Calculated properties

crystal; space group; case; theory; result
Cs2LiMnH6; P-3; neutral He interstitial, 30-atom cell; r²SCANh; "theoretical energy gap between occupied and unoccupied states 2.092 eV; total spin magnetic moment of the cell 6 μ_B; largest on-site spin moment 2.114 μ_B"
Zn₃Cd₄S₅Te₂; R3m, rhombohedral; neutral copper interstitial defect, 42-atom simulation cell; HSE06; theoretical energy gap between occupied and unoccupied states 0.000 eV